Calculated properties

DFT (r2SCAN) predicts that a 2D sheet of GeSb₂Te₄ has a CBM depth below vacuum of 4.07 eV.